DFT results

* Si(110):H with a single H on every topmost Si atom, surface Si atom (bonded to 3 Si, and to F of the adsorbate; level with the adsorbate-free surface's top heavy atom; one of 2 alike) beside reacted XeF2 (split into Xe (with no bond to the surface) and 2 × F (on Si)), adsorbate coverage of 0.80 per nm²: r²SCAN ΔSCF on r²SCAN+rVV10 geometries (remark: its lab check passed, but had no case like this; other products may be lower) Si 2p3/2 binding energy (referenced to the vacuum level of the adsorbate-free surface, calibrated to one measured line) 105.02 eV, Si 2p3/2 binding energy shift relative to the substrate peak 1.14 eV, initial-state contribution to the Si 2p3/2 core-level shift relative to the substrate peak 0.66 eV, final-state relaxation term in BE(Si 2p3/2) − BE(substrate Si 2p3/2) 0.48 eV